Formula; Space group; Case; Theory; Remark; Result
6-layer WSe2 with the layer registry AbA/BcB/AbA/CaC/BcB/CaC; -; stacking order: bottom → top, anions: uppercase; HSE06 on r²SCAN+rVV10 geometries; not checked against measurements; "valence band maximum at the Γ point with respect to the top-surface vacuum level -5.181 eV; share of the VBM partial charge density in layer 1 from the bottom 9 %; share of the VBM partial charge density in layer 2 from the bottom 38 %; share of the VBM partial charge density in layer 3 from the bottom 35 %; share of the VBM partial charge density in layer 4 from the bottom 14 %; share of the VBM partial charge density in layer 5 from the bottom 3 %"
reaction Mo((CH3)3CN)(N(CH3)2)2* → Mo((CH3)3CN)(N(CH3)2)* + N(CH3)2* on Si-terminated Mo5Si3(110); -; -; harmonic transition-state theory on r²SCAN+rVV10//rev-vdW-DF2; "the same calculation in rev-vdW-DF2 missed its lab check on barriers; the barrier may be too low, as DFT didn't follow the whole path"; "log10(k_f/s⁻¹) at 200 °C 12.3; log10(k_f/s⁻¹) at 300 °C 12.4; log10(k_f/s⁻¹) at 400 °C 12.5"
cristobalite-like GeSe2; I-42d, #122; point defect Ga_Ge, chemical potentials referenced to the elemental phases; hybrid DFT (HSE06); not checked against measurements; ΔE_f(q = +1) with the Fermi energy at the VBM -0.18 eV
amorphous gallium zinc oxide with an atomic Ga:Zn ratio of 2:1; -; O atom (neighbours Zn at 1.87 Å (which has 4 O), Ga at 1.88 Å (5 O), Zn at 1.95 Å (4 O)), no defects, quench #8, broadening = 1 eV, energy calibrated to expt. ZnO peak; r²SCAN with a full core hole; "such values missed their lab check; a learned potential made the glass"; "O K-edge onset energy (σ = 0.25 Mb) 531.99 eV; center of mass of the O K-edge XAS spectrum between 528 and 548 eV 538.94 eV; energy position of peak 1 of 3 in the O K-edge X-ray absorption near-edge structure 535.0 eV; position of the 2nd of 3 oxygen K-edge absorption peaks 542.3 eV; energy position of peak 3 of 3 in the O K-edge absorption spectrum 547.2 eV"
Si(110) with adsorbed H covering the rest of the surface; -; "band of the bend of SiH bonded to three Si (mixed with the bend of SiH bonded to Ge and two Si; one mode per cell) beside the reacting site before the step SiH2Cl2(g) → SiHCl2* + H* (at two bonded surface atoms (bare Ge and bare Ge)), simulation cell of 1.3 nm²"; r²SCAN+rVV10; not checked against measurements; surface-normal component of the infrared intensity per cell 0.0 km/mol
tetragonal (P42/nmc) ZrO2 with Al on 12.5% of the cation sites and compensating vacancies on 3.12% of the O sites; -; clamped to the polar phase's (001) plane at -2% biaxial strain, in its own lowest orientation, one quasi-random Zr28Al4O62 cell; r²SCAN+rVV10; the tetragonal cell is distorted, and is tetragonal only on average; "Al effective coordination number 4.3; average bond distance of Al to its bonded neighbors 1.830 Å; Zr effective coordination number 6.6; average bond distance of Zr to its bonded neighbors 2.134 Å; O effective coordination number 3.1; average bond distance of O to its bonded neighbors 2.082 Å"
gaseous Ta(CF3)F4; -; name: tetrafluoro(trifluoromethyl)tantalum; binary-encounter-Bethe (BEB) theory on G0W0 levels//ωB97X-D3(BJ); not checked against measurements; "σ_ion (total, electron impact, 200 eV) 12.2 Å²; σ_ion (total, electron impact, 500 eV) 8.18 Å²; σ_ion (total, electron impact, 1000 eV) 5.24 Å²"
hydroxylated monoclinic HfO2(001) with 7.6×10¹⁴ cm⁻² bridging OH groups; -; "reaction O-Hf(C5H5)(NMe2)2* + H2O → O-Hf(C5H5)(NMe2)(OH)* + HNMe2 (co-reactant's ligand exchange; following O-H* + HfCp(NMe2)3 → O-Hf(C5H5)(NMe2)2* + HNMe2; the grafted Hf is bonded to two O and one OH of the surface), surface supercell of 1.06 nm²"; RPBE//r²SCAN+rVV10; "r2SCAN+rVV10 missed its lab check on barriers; a higher saddle may lie on the way; the barrier may be largely the molecule's release from another site; the path ends above the lowest product, and the step's own rise may be far lower"; energetic span δE, max(E_j − E_i) with state j after state i, desorption included 0.93 eV
GaN; -; Sn_Ga–Ca_Ga complex, charge +1, spin 1/2, about C1 symmetry, nucleus: N with 4 Ga at 1.92 to 1.96 Å, 2.87 Å from the atom with the most spin; hybrid DFT (HSE06); -; "smallest-magnitude principal value of the ¹⁴N hyperfine tensor 0.59 MHz; ¹⁴N A-tensor eigenvalue of intermediate magnitude 0.60 MHz; A(¹⁴N) principal value (largest in magnitude) 10.9 MHz; core-polarization contribution to the ¹⁴N isotropic hyperfine coupling constant -3.39 MHz"
amorphous SiO2 with a surface OH density of 4.1 nm⁻²; -; "band of the antisymmetric Si-O stretch of OH bonded to Si (mixed with the Si-O stretch of O bonded to Hf and Si; 2 modes per cell) at the reacting site before the step O-H* + (O)2Hf(NEtMe)2* → (O)3Hf(NEtMe)* + HNEtMe (earlier: Hf(NEtMe)4 binds at O-H and loses NEtMe as HNEtMe, then the grafted group loses NEtMe as HNEtMe to another O-H), simulation cell of 1.5 nm²"; DFT (PBEsol); "such values missed their lab check in r2SCAN+rVV10; one small patch, and a learned potential made the glass"; intensity-weighted mean harmonic frequency 1012 cm-1
clean Mo(110); -; "band of the antisymmetric stretch of H bonded to Mo and Si (mixed with the symmetric stretch of H bonded to Mo and Si; 2 modes per cell) at the reacting site after the step SiH3(NiPr2) → SiH3* + NiPr2*, simulation cell of 1.1 nm²"; rev-vdW-DF2; "not checked against measurements; the product may have lower forms"; surface-normal component of the infrared intensity per cell 0.8 km/mol
β-Si3N4; P63/m, #176; point defect Ta_Si; DD-RSH-CAM; this method missed its lab check; q_max (stable charge states) 1 e